formula  space group  theory  shear modulus [GPa]  elastic modulus (E) [GPa]
Co₂HfSi  P6₃/mmc  r2SCAN  95  242